Computed values

Cs2NiTe2 (Pbam), temperature: 600, bands: hse06, doping: 21 by Boltzmann transport at a constant relaxation time (r2SCAN's bands fitted to HSE06's, with spin-orbit coupling) → Seebeck coefficient at 600 K and a hole concentration of 10²¹ cm⁻³ in the constant relaxation time approximation 99 μV/K, conductivity effective mass m*_c at 600 K for a hole concentration of 10²¹ cm⁻³ 2.71 m_0, N_v*K* at 600 K for a hole density of 10²¹ cm⁻³ 0.5, peak thermoelectric power factor (PF) for holes at 600 K with a constant relaxation time of 10 fs 11.2 μW/(cm K²), p-type PF_max (best axis, 600 K, τ = 10 fs) 41.3 μW/(cm K²), p-type power factor anisotropy at 600 K (best-axis peak over worst-axis value at the same doping) 555.9
BaS2 (Cmce), temperature: 600, bands: hse06, doping: 21 by Boltzmann transport at a constant relaxation time (r2SCAN's bands fitted to HSE06's, with spin-orbit coupling) → Seebeck coefficient at 600 K and a hole concentration of 10²¹ cm⁻³ in the constant relaxation time approximation 185 μV/K, conductivity effective mass m*_c at 600 K for a hole concentration of 10²¹ cm⁻³ 1.54 m_0, N_v*K* at 600 K for a hole density of 10²¹ cm⁻³ 4.5, peak thermoelectric power factor (PF) for holes at 600 K with a constant relaxation time of 10 fs 62.5 μW/(cm K²), p-type PF_max (best axis, 600 K, τ = 10 fs) 80.0 μW/(cm K²), p-type power factor anisotropy at 600 K (best-axis peak over worst-axis value at the same doping) 1.8
2H-CuAlO2 (P63/mmc), temperature: 600, bands: hse06, doping: 21 by Boltzmann transport at a constant relaxation time (r2SCAN's bands fitted to HSE06's, with spin-orbit coupling) → Seebeck coefficient at 600 K and a hole concentration of 10²¹ cm⁻³ in the constant relaxation time approximation 288 μV/K, conductivity effective mass m*_c at 600 K for a hole concentration of 10²¹ cm⁻³ 2.59 m_0, N_v*K* at 600 K for a hole density of 10²¹ cm⁻³ 7.5, peak thermoelectric power factor (PF) for holes at 600 K with a constant relaxation time of 10 fs 89.9 μW/(cm K²), p-type PF_max (best axis, 600 K, τ = 10 fs) 121.2 μW/(cm K²), p-type power factor anisotropy at 600 K (best-axis peak over worst-axis value at the same doping) 4.4
RhGeTe (Pbca), temperature: 600, bands: hse06, doping: 21 by Boltzmann transport at a constant relaxation time (r2SCAN's bands fitted to HSE06's, with spin-orbit coupling) → Seebeck coefficient at 600 K and a hole concentration of 10²¹ cm⁻³ in the constant relaxation time approximation 89 μV/K, conductivity effective mass m*_c at 600 K for a hole concentration of 10²¹ cm⁻³ 0.75 m_0, N_v*K* at 600 K for a hole density of 10²¹ cm⁻³ 3.1, peak thermoelectric power factor (PF) for holes at 600 K with a constant relaxation time of 10 fs 43.4 μW/(cm K²), p-type PF_max (best axis, 600 K, τ = 10 fs) 58.3 μW/(cm K²), p-type power factor anisotropy at 600 K (best-axis peak over worst-axis value at the same doping) 1.7
K3SbSe3 (P213), temperature: 600, bands: hse06, doping: 21 by Boltzmann transport at a constant relaxation time (r2SCAN's bands fitted to HSE06's, with spin-orbit coupling) → Seebeck coefficient at 600 K and a hole concentration of 10²¹ cm⁻³ in the constant relaxation time approximation 172 μV/K, conductivity effective mass m*_c at 600 K for a hole concentration of 10²¹ cm⁻³ 13.23 m_0, N_v*K* at 600 K for a hole density of 10²¹ cm⁻³ 0.2, peak thermoelectric power factor (PF) for holes at 600 K with a constant relaxation time of 10 fs 6.5 μW/(cm K²), p-type PF_max (best axis, 600 K, τ = 10 fs) 6.5 μW/(cm K²), p-type power factor anisotropy at 600 K (best-axis peak over worst-axis value at the same doping) 1.0
full-Heusler Fe2TaAl (Fm-3m), temperature: 600, bands: hse06, doping: 21 by Boltzmann transport at a constant relaxation time (r2SCAN's bands fitted to HSE06's, with spin-orbit coupling) → Seebeck coefficient at 600 K and a hole concentration of 10²¹ cm⁻³ in the constant relaxation time approximation 91 μV/K, conductivity effective mass m*_c at 600 K for a hole concentration of 10²¹ cm⁻³ 0.62 m_0, N_v*K* at 600 K for a hole density of 10²¹ cm⁻³ 4.2, peak thermoelectric power factor (PF) for holes at 600 K with a constant relaxation time of 10 fs 36.6 μW/(cm K²), p-type PF_max (best axis, 600 K, τ = 10 fs) 36.6 μW/(cm K²), p-type power factor anisotropy at 600 K (best-axis peak over worst-axis value at the same doping) 1.0
K2ZrSb2Se6 (C2/m), temperature: 600, bands: hse06, doping: 21 by Boltzmann transport at a constant relaxation time (r2SCAN's bands fitted to HSE06's, with spin-orbit coupling) → Seebeck coefficient at 600 K and a hole concentration of 10²¹ cm⁻³ in the constant relaxation time approximation 83 μV/K, conductivity effective mass m*_c at 600 K for a hole concentration of 10²¹ cm⁻³ 0.48 m_0, N_v*K* at 600 K for a hole density of 10²¹ cm⁻³ 5.3, peak thermoelectric power factor (PF) for holes at 600 K with a constant relaxation time of 10 fs 56.9 μW/(cm K²), p-type PF_max (best axis, 600 K, τ = 10 fs) 88.1 μW/(cm K²), p-type power factor anisotropy at 600 K (best-axis peak over worst-axis value at the same doping) 127.0